Computed values

PBEsol ΔSCF on r2SCAN+rVV10 geometries run on α-cristobalite SiO2(101) surface with 4.9 single silanol groups per nm², C atom (in C12H34N4Zr; bonded to 3 H and C; C-C 1.52 Å) of reacted Zr(NEtMe)4 (turned into C12H34N4Zr (with H2 from the slab, on O)), coverage 0.61 × 10¹⁴ cm⁻² (remark: not checked against measurements; other products may be lower) finished: core-level C 1s binding-energy shift (relative to C bonded to 3 H and C in gaseous Zr(NEtMe)4) = 0.49 eV
PBEsol ΔSCF on r2SCAN+rVV10 geometries run on Ru(0001), with a full layer of H in fcc hollows, C atom (in C8H25N4Ti, which has no bond to the surface; bonded to 3 H and N; one of 8 alike) of reacted Ti(NMe2)4 (turned into C8H25N4Ti (with H from the slab, with no bond to the surface)), coverage 0.99 per nm² (remark: not checked against measurements; other products may be lower; the hole is probably overscreened in this small cell; a charge-transfer final state, so the main line may lie higher) finished: ΔEB(C 1s) vs. gas-phase Ti[N(CH3)2]4 (C bonded to 3 H and N) after adding Φ of the adsorbate-free surface to the Fermi-referenced EB = 0.94 eV
r2SCAN ΔSCF on r2SCAN+rVV10 geometries run on surface-hydroxylated m-HfO2(-111) (2.3 OH_t and 2.3 OH_br per nm²), C atom (in C12H14Hf; bonded to 3 H and C; 1.1 Å above the adsorbate-free surface's top heavy atom) of the adsorbed product of the step O-H* + O-Hf(MeCp)2(OMe)* → (O)2Hf(MeCp)2* + MeOH (earlier: Hf(MeCp)2Me(OMe) binds at O-H and loses Me as CH4), coverage 0.76 × 10¹⁴ cm⁻² (remark: not checked against measurements; the product may have lower forms) finished: core-level C 1s binding-energy shift (relative to C bonded to 3 H and C in gaseous Hf(MeCp)2Me(OMe)) = -0.16 eV, initial-state part of the C 1s shift (relative to C bonded to 3 H and C in gaseous Hf(MeCp)2Me(OMe)) = 1.06 eV, final-state (screening) part of the C 1s shift (relative to C bonded to 3 H and C in gaseous Hf(MeCp)2Me(OMe)) = -1.22 eV
r2SCAN ΔSCF on r2SCAN+rVV10 geometries run on bare Mo(110), C atom (in C4H12NSi; bonded to 3 H and Si; C-Si 1.91 Å) of reacted SiMe3(NMe2) (split into C4H12NSi (on Mo) and CH3 (on Mo)), coverage 0.89 per nm² (remark: not checked against measurements; other products may be lower) finished: shift in carbon 1s binding energy, after adding the work function of the surface without adsorbate, from that of C bonded to 3 H and one Si in N,N-dimethyltrimethylsilylamine vapour = -1.05 eV, initial-state term of the carbon 1s core-level shift (CLS) after adding the adsorbate-free surface's work function, taking carbon bonded to 3 H and Si in an isolated (CH₃)₃SiN(CH₃)₂ molecule as zero = 1.76 eV, C 1s binding energy shift due to final-state screening (reference: carbon attached to 3 H and one Si in an isolated SiMe3(NMe2) molecule, after addition of the work function of the surface without adsorbate) = -2.81 eV
HSE06 ΔSCF on r2SCAN+rVV10 geometries run on clean Si(100)-p(2×2) with buckled dimers, C atom (bonded to 3 H and C) of intact adsorbed EtCOOH, coverage 0.85 × 10¹⁴ cm⁻² (remark: not checked against measurements) finished: core-level C 1s binding-energy shift (relative to C bonded to 3 H and C in gaseous EtCOOH) = -1.37 eV
PBEsol ΔSCF on r2SCAN+rVV10 geometries run on clean α-Al2O3(0001), C atom (bonded to H, 2 C and N; one of 2 alike) of intact adsorbed SiH3(NiPr2), coverage 0.73 × 10¹⁴ cm⁻² (remark: not checked against measurements; at best metastable, as a reacted form is lower) finished: core-level C 1s binding-energy shift (relative to C bonded to H, N and 2 C in gaseous SiH3(NiPr2)) = -0.25 eV
HSE06 ΔSCF run on SiO2 on 4H-SiC(0001) and (000-1), C atom (bonded to 1 H at 1.08 Å and 3 Si at 1.86 to 1.88 Å; bonded to the added H; 3.9 Å into the 4H-SiC from the interface at the Si face (0001) of 4H-SiC) (the higher in binding energy of 2 such) at a Si vacancy with added 4 H (charge 0; 3.2 Å into the 4H-SiC from the interface at the Si face (0001) of 4H-SiC) in a stack (remark: atoms' shifts narrowly missed their lab check; one small model of the interface) finished: C 1s CLS vs. the mean BE inside defect-free 4H-SiC = 0.06 eV